Computed values

1. Ni6Pt (space group C2/m): r²SCAN n(Ni 3d) per atom summed over filled states 8.8, occupied Ni 3d band centre relative to E_F -2.30 eV, n(Pt 5d) per atom summed over filled states 9.0, occupied Pt 5d band centre relative to E_F -4.16 eV
2. VCrCoSi (space group F-43m): r²SCAN n(V 3d) per atom summed over filled states 3.9, occupied V 3d band centre relative to E_F -2.56 eV, n(Cr 3d) per atom summed over filled states 5.5, occupied Cr 3d band centre relative to E_F -1.69 eV, n(Co 3d) per atom summed over filled states 7.9, occupied Co 3d band centre relative to E_F -2.57 eV
3. C4H12F10N2Th2 (space group P21/c): r2SCAN+rVV10 n(N 2p) per atom summed over filled states 3.8, occupied N 2p band centre relative to the VBM -5.54 eV, n(H 1s) per atom summed over filled states 0.6, occupied H 1s band centre relative to the VBM -4.40 eV, n(Th 6d) per atom summed over filled states 1.1, occupied Th 6d band centre relative to the VBM -2.49 eV
4. MnSnGeO6 (space group P42nm): r2SCAN+U n(Ge 4s) per atom summed over filled states 0.6, occupied Ge 4s band centre relative to the VBM -8.23 eV, n(Ge 4p) per atom summed over filled states 0.9, occupied Ge 4p band centre relative to the VBM -5.13 eV, n(O 2p) per atom summed over filled states 5.0, occupied O 2p band centre relative to the VBM -3.14 eV
5. Hf3Zr2Si4 (space group P21/c): r²SCAN n(Hf 5d) per atom summed over filled states 3.3, occupied Hf 5d band centre relative to E_F -2.20 eV, n(Zr 4d) per atom summed over filled states 3.1, occupied Zr 4d band centre relative to E_F -1.92 eV, n(Si 3p) per atom summed over filled states 2.9, occupied Si 3p band centre relative to E_F -3.10 eV
6. SrMgAl (space group Pnma): r²SCAN n(Al 3p) per atom summed over filled states 3.5, occupied Al 3p band centre relative to E_F -1.23 eV
7. AcFePuO6 (space group P312): r2SCAN+U n(Pu 6d) per atom summed over filled states 1.6, occupied Pu 6d band centre relative to the VBM -3.94 eV, n(Pu 5f) per atom summed over filled states 4.7, occupied Pu 5f band centre relative to the VBM -2.14 eV, n(O 2p) per atom summed over filled states 4.7, occupied O 2p band centre relative to the VBM -2.79 eV
8. Tl(HF)2(AsF6)F2 (space group P21/c): r2SCAN+rVV10 n(As 4p) per atom summed over filled states 0.9, occupied As 4p band centre relative to the VBM -4.85 eV, n(H 1s) per atom summed over filled states 0.3, occupied H 1s band centre relative to the VBM -6.01 eV, n(F 2p) per atom summed over filled states 5.5, occupied F 2p band centre relative to the VBM -2.01 eV